Crystal	Space group	Case	Functional	Isomer shift against InSb (Sb) [mm/s]	Quadrupole coupling (Sb) [mm/s]	Field gradient Vzz (Sb) [×10²¹ V/m²]	Field gradient's asymmetry (Sb)
Na2Cr2SbS6	C2/m	121Sb Mössbauer spectrum	r²SCAN	-4.29	1.81	-4.13	0.39
Cu$_2$ScSb$_2$O$_4$Se$_2$	I4/mmm	Sb-121 Moessbauer spectrometry	r²SCAN+rVV10	-5.48	8.36	-19.1	0.00